First-principles data

intermetallic LaCu₂In₃ (space group P6/mmm) was studied in HSEsol, where its elastic constant C33 equals 136.3 GPa, its elastic constant C44 equals 56.87 GPa, its Poisson's ratio (Hill average) equals 0.268, its longitudinal speed of sound in a polycrystal equals 4.185 km/s, its transverse speed of sound in a polycrystal equals 2.356 km/s and its elastic Debye temperature equals 283.8 K. Within PBEsol, intermetallic Mg₂CoZn₃ (space group R3̄m) is found to have an elastic constant C33 of 203.7 GPa, an elastic constant C44 of 60.04 GPa, a Poisson's ratio (Hill average) of 0.248, a longitudinal speed of sound in a polycrystal of 5.512 km/s, a transverse speed of sound in a polycrystal of 3.190 km/s and an elastic Debye temperature of 430.4 K. intermetallic TaMo₇ (space group P4/mmm) was studied in HSE06, where its elastic constant C33 equals 517.0 GPa, its elastic constant C44 equals 112.9 GPa, its Poisson's ratio (Hill average) equals 0.293, its longitudinal speed of sound in a polycrystal equals 6.370 km/s, its transverse speed of sound in a polycrystal equals 3.445 km/s and its elastic Debye temperature equals 457.3 K. intermetallic HfZr₄Cu (space group P4/mmm) was studied in HSE06, where its elastic constant C33 equals 143.3 GPa, its elastic constant C44 equals 65.39 GPa, its Poisson's ratio (Hill average) equals 0.290, its longitudinal speed of sound in a polycrystal equals 4.598 km/s, its transverse speed of sound in a polycrystal equals 2.500 km/s and its elastic Debye temperature equals 299.4 K. Ta4AlC2As (space group P-6m2) was studied in PBEsol, where its elastic constant C33 equals 331.6 GPa, its elastic constant C44 equals 175.8 GPa, its Poisson's ratio (Hill average) equals 0.251, its longitudinal speed of sound in a polycrystal equals 5.539 km/s, its transverse speed of sound in a polycrystal equals 3.194 km/s and its elastic Debye temperature equals 437.4 K. the palladium aluminum oxide PdAlO₂ (space group R3̄m) was studied in BEEF-vdW, where its elastic constant C33 equals 551.2 GPa, its elastic constant C44 equals 50.52 GPa, its Poisson's ratio (Hill average) equals 0.278, its longitudinal speed of sound in a polycrystal equals 6.880 km/s, its transverse speed of sound in a polycrystal equals 3.817 km/s and its elastic Debye temperature equals 572.0 K. Within PBEsol, AsCMgSc₂ (space group P4/mmm) is found to have an elastic constant C33 of 211.1 GPa, an elastic constant C44 of 64.97 GPa, a Drude plasma energy (mean over directions) of 3.529 eV, a Drude plasma energy (in the basal plane) of 3.348 eV, a Drude plasma energy (along c) of 3.865 eV and a resistivity times mean free path, ρλ (mean over directions) of 18.21 10⁻¹⁶ Ω m². intermetallic BaZnAg₃ (space group I4mm) was studied in PBEsol, where its elastic constant C33 equals 74.50 GPa, its elastic constant C44 equals 18.14 GPa, its Poisson's ratio (Hill average) equals 0.398, its longitudinal speed of sound in a polycrystal equals 3.116 km/s, its transverse speed of sound in a polycrystal equals 1.281 km/s and its elastic Debye temperature equals 151.8 K. Within PBEsol, KNaOsO4 (space group I-4) is found to have an elastic constant C33 of 25.91 GPa, an elastic constant C44 of 4.71 GPa, a Poisson's ratio (Hill average) of 0.336, a longitudinal speed of sound in a polycrystal of 2.614 km/s, a transverse speed of sound in a polycrystal of 1.300 km/s and an elastic Debye temperature of 161.6 K. Within PBEsol, intermetallic Hf₄RhAu (space group P4/mmm) is found to have an elastic constant C33 of 192.7 GPa, an elastic constant C44 of 82.84 GPa, a Drude plasma energy (mean over directions) of 3.846 eV, a Drude plasma energy (in the basal plane) of 4.276 eV, a Drude plasma energy (along c) of 2.792 eV and a resistivity times mean free path, ρλ (mean over directions) of 15.56 10⁻¹⁶ Ω m². Within AM05, the lanthanum copper oxide LaCuO₂ (space group P6₃/mmc) is found to have an elastic constant C33 of 201.4 GPa, an elastic constant C44 of 11.15 GPa and a Poisson's ratio (Hill average) of 0.381. Within PBEsol, intermetallic CuInSn (space group P4/nmm) is found to have an elastic constant C33 of 112.2 GPa, an elastic constant C44 of 23.21 GPa, a Drude plasma energy (mean over directions) of 7.315 eV, a Drude plasma energy (in the basal plane) of 7.441 eV, a Drude plasma energy (along c) of 7.056 eV and a resistivity times mean free path, ρλ (mean over directions) of 10.08 10⁻¹⁶ Ω m².